Compound; Space group; Method; Energy of formation [eV/atom]
Sc2Co3In; P63/mmc; HSE06; -0.4